Simulation summary

Formula  Case  Method  Remark  Result
periclase (MgO)  Cl interstitial (Clᵢ), in the lowest form on its migration path  DFT (PBEsol)  not checked against measurements  lowest principal value of the elastic dipole (positive if it expands the crystal) (charge +1, Fermi level at the valence band top) 22.3 eV; middle principal value of the elastic dipole (positive if it expands the crystal) (charge +1, Fermi level at the valence band top) 24.4 eV; highest principal value of the elastic dipole (positive if it expands the crystal) (charge +1, Fermi level at the valence band top) 34.6 eV
gas-phase dissociative ionization e⁻ + Si(OMe)(OEt) → Si(OEt)⁺ + OCH3 + 2 e⁻  -  ωB97M-V//ωB97X-D3(BJ)  not checked against measurements  thermochemical threshold energy at 0 K 10.70 eV
gas-phase reaction HfCpCl3 + SiF(OH)(OSiH3)2 → Hf(OSiF(OSiH3)2)Cl3 + CpH  second reactant: a molecular model of a silanol beside a fluoride; surface modeled: silica  r2SCAN-D4//ωB97X-D3(BJ)  not checked against measurements; another of the model's groups binds in the highest saddle, which may lie too low  activation enthalpy at 298 K (from separated reactants, singlet path) 36.4 kJ/mol
interstitial O in amorphous Ga-Zn oxide (Ga:Zn = 2:1)  at a site where it rests at charge 0 as a peroxide ion, with O bonded to Ga at 1.85 Å, Ga at 1.97 Å, and O bonded to Zn at 2.03 Å, Ga at 2.13 Å, Fermi level at the conduction band minimum, against ½O2  HSE06 (relaxed in HSE06)  a learned potential made the glass; not checked against measurements, and a related check on crystals missed; one site in one model  formation energy (charge 0) 1.06 eV; formation energy (charge -1) 0.27 eV; formation energy (charge -2) -1.91 eV
gaseous WOCl3  -  ωB97M-V//ωB97X-D3(BJ)  -  ground-state spin multiplicity 2
amorphous InGaZnO₄ cooled from the melt at 270 K/ps  O atom (bonded to 2 In and 2 Zn; 3.86 Å from the defect) at interstitial H (charge -1; as H on metal; nearest metals In at 1.8 Å, In at 2.8 Å, Zn at 3.1 Å, Ga at 3.1 Å and Zn at 3.3 Å)  HSE06 on r2SCAN geometries  such values missed their lab check; a learned potential made the glass; usually not the lowest form at this charge  quadrupole coupling C_Q of ¹⁷O 3.15 MHz
cyclo[CH₂CHCHCHCHCH] on Si-terminated C54 TiSi₂(111)  -  optB88-vdW//rev-vdW-DF2  the same calculation in rev-vdW-DF2 missed its lab check  formation energy (against CH4(g) and H2(g)) 6.07 eV
surface of amorphous Al₂O₃, initially clean, on which O atoms at an areal density of 7.2 nm⁻² have each been replaced with 2 Cl  removal of one surface atom as AlCl3(g), 1.11 nm² cell  rev-vdW-DF2//r2SCAN+rVV10  not checked against measurements; a rebuilt layer, which a real surface needn't reach; an upper bound; one patch of a glass that a learned potential made  removal energy (at the easiest site found, with any ligands taken from the surface) 0.89 eV
GaN (0001) face covered with adsorbed hydrogen  reaction SiH4(g) + H* → SiH3* + H2(g) (exchange with a surface group; the molecule's Si atom gives one of its own H atoms to the leaving group, and takes the surface's) at a surface Ga atom, H on three top atoms in four, 1.05 nm² cell  r2SCAN+rVV10  -  length of the new Si-Ga bond in the product 2.40 Å; length of the new Si-H bond in the product 1.51 Å
Si(NH₂)₃-NHSiH₃ + NH₄⁺/HF₂⁻ reaction in water (Si–N cleavage, silicon nitride cluster model)  3 further explicit waters, etchant at 1 mol/L, its parts already together, associative path  ωB97M-V/C-PCM//B3LYP-D4  this method missed its lab check; the change with temperature is unreliable; probably overstates the barrier, as another protonated group would leave first; ωB97M-V's Si-N barriers are far below those from measured etch rates  log10 of the Eyring rate per bond in s⁻¹ (80 °C, 1 mol/L of preassociated etchant) 5.9
monoclinic (P21/c) ZrO2 with Cd on 9.38% of the cation sites and compensating vacancies on 4.69% of the O sites  stress-free, one quasi-random Zr29Cd3O61 cell  DFT-LDA  not checked against measurements  mean optical permittivity 5.19
3R-MoS₂  B on the S site (B_S), on the 3a site with 3 Mo neighbours at a mean 2.40 Å, in the growth that favours it most, with chemical potentials relative to the elements of -0.2 eV for B and -1 eV for S  r2SCAN+rVV10 with HSE06 band edges  the defect may not keep this charge in a larger cell; not checked against measurements  formation energy with Fermi level at valence band top (charge -2) 5.18 eV
amorphous In-Ga-Zn oxide (In:Ga:Zn = 2:1:1)  O atom (bonded to 3 In; 3.65 Å from the defect) at interstitial H (charge -1; as a hydroxyl; nearest metals Ga at 2.4 Å, Zn at 2.6 Å, Ga at 2.6 Å, Ga at 2.6 Å and In at 2.9 Å)  r2SCAN meta-GGA  such values missed their lab check; a learned potential made the glass; the structure isn't a minimum in HSE06; metals trap two of the electrons, and in HSE06 such forms are almost never as stable as charge +1; includes a lasting rearrangement of the glass  quadrupole coupling C_Q of ¹⁷O 4.84 MHz; field-gradient asymmetry η 0.32
asymmetrical 22° grain boundary (10 9̄ 1̄ 7)/(5 1̄1 6 7) of hcp Ru  -  r2SCAN + Landauer transport  this method missed its lab check  specific resistance 0.662 fΩ m²; mean electron reflection probability (incident from the (10 -9 -1 7) grain) 50.7 %; mean electron reflection probability (incident from the (5 -11 6 7) grain) 51.9 %; Landauer conductance per area 0.7742 ×10¹⁵ S/m²
gaseous CoI(CO)2  name: dicarbonyliodocobalt  PBE0-D3(BJ)//ωB97X-D3(BJ)  not checked against measurements; probably a little low, as the bonds to iodine come out too short  vertical electron affinity 1.44 eV; anion vertical detachment energy 2.08 eV
amorphous SiO2 with 4.1 OH per nm²  isopropoxodimethylaluminium adsorbed on a full inhibitor layer of (dimethylamino)trimethylsilane (bound by SiMe3(NMe2) + H* → SiC3H9* + C2H7N; 2.8 per nm²), less one molecule per cell,, 1.45 nm² cell  HSE06-D3(BJ)//r2SCAN+rVV10  not checked against measurements; one patch of a glass that a learned potential made; the slab has a lower form  molecular adsorption energy (negative if bound) -1.11 eV